DFT results

Within the study of a defect (r²SCAN+rVV10, against HSE06's band edges), an interstitial Na atom (Na<sub>i</sub>) in monoclinic HgCd<sub>2</sub>Te<sub>3</sub> (Cc) is found to have a defect's formation energy in mid-gap, under the growth that favours it of 0.23 eV and an interstitial's formation energy in mid-gap, from its element of -1.32 eV.

Within the study of a defect (r²SCAN+rVV10, against HSE06's band edges), a substitutional Co impurity at the Ga site (Co<sub>Ga</sub>) in rhombohedral Ga<sub>7</sub>Te<sub>10</sub> (R32) is found to have a defect's formation energy in mid-gap, under the growth that favours it of 0.54 eV.

Ge on V's site in beta-Zn2V2O7 (C2/m) was studied in the study of a defect (r²SCAN, against HSE06's band edges, with one trapped carrier's self-interaction removed), where its defect's formation energy in mid-gap, under the growth that favours it equals 0.80 eV and its defect's formation energy in mid-gap on its cheapest site, under the growth that favours it equals 0.80 eV.

An interstitial Na atom (Na<sub>i</sub>) in triclinic AgCu<sub>3</sub>In<sub>4</sub>Te<sub>8</sub> (P1) was studied in the study of a defect (r²SCAN+rVV10, against HSE06's band edges), where its defect's formation energy in mid-gap, under the growth that favours it equals 0.97 eV and its interstitial's formation energy in mid-gap, from its element equals -0.65 eV.

A substitutional Zn impurity at the Al site (Zn<sub>Al</sub>) in tetragonal Al<sub>4</sub>C<sub>2</sub>SeS (I-4) was studied in the study of a defect (r²SCAN, against HSE06's band edges), where its defect's formation energy in mid-gap, under the growth that favours it equals 2.05 eV and its defect's formation energy in mid-gap on its cheapest site, under the growth that favours it equals 2.05 eV.

Within the study of a defect (r²SCAN, against HSE06's band edges), an interstitial P atom (P<sub>i</sub>) in M-type YTaO<sub>4</sub> is found to have a defect's formation energy in mid-gap, under the growth that favours it of 3.00 eV and an interstitial's formation energy in mid-gap, from its element of 2.75 eV.

An interstitial Fe atom (Fe<sub>i</sub>) in tetragonal Cd<sub>2</sub>GeSiP<sub>4</sub> (I-4) was studied in the study of a defect (r²SCAN, against HSE06's band edges), where its defect's formation energy in mid-gap, under the growth that favours it equals 2.63 eV and its interstitial's formation energy in mid-gap, from its element equals 1.98 eV.

Within the study of a defect (r²SCAN, against HSE06's band edges), an interstitial Fe atom (Fe<sub>i</sub>) in orthorhombic InAlN<sub>2</sub> (Pna2<sub>1</sub>) is found to have a defect's formation energy in mid-gap, under the growth that favours it of 2.95 eV and an interstitial's formation energy in mid-gap, from its element of 2.85 eV.